{"compound": "α-cristobalite SiO2(101) with 4.9 single silanols per nm²", "system": "etch step (*O)3SiCl + HCl(g) + H2O(g) → (*O)2SiCl2 + *OH + H2O(g) (HCl breaking the Si-O back bond, with H2O as the proton's relay), 1.63 nm² cell", "method": "rev-vdW-DF2//r2SCAN+rVV10", "remark": "r2SCAN+rVV10 missed its lab check on barriers; a higher saddle may lie on the way; a lower path may exist; a proton is already shared or passed in the adsorbed state", "intrinsic activation barrier (referenced to the adsorbed reactants) [eV]": 2.17}